First-principles data

compound & space group & functional & enthalpy of mixing ΔH_mix from the I4mm end members Sc3GaAlN5 and Sc3GaInN5 [meV atom⁻¹] \\
\hline
orthorhombic Al1 Ga2 In1 N10 Sc6 & Amm2, No. 38 & PBEsol & 8.493 \\